| Formula | Space group | Case | Functional | Result |
|---|---|---|---|---|
| arsenic trisulfide (As₂S₃) | P2₁/c | nanosheet, 2 layers | r²SCAN+rVV10 | E_vac − E_CBM 4.0 eV |
| NiFe intermetallic | P6̄m2 | (112̄0) facet, 6.2 Å film | DFT-PBEsol | average nearest-neighbour interatomic distance 2.413 angstrom; z_max − z_min of the slab's atomic positions 4.926 angstrom; minimum interatomic distance 2.397 angstrom |
| Ca3MgF8 | Pm-3m | - | PET-MAD-S 1.6 (machine-learned potential) | heat of formation -4.1 eV atom⁻¹ |
| zirconium tantalum carbide ZrTaC₂ | P3̄m1 | - | DFT-PBEsol | a 3.217 angstrom; cell parameter along the c axis 15.76 angstrom |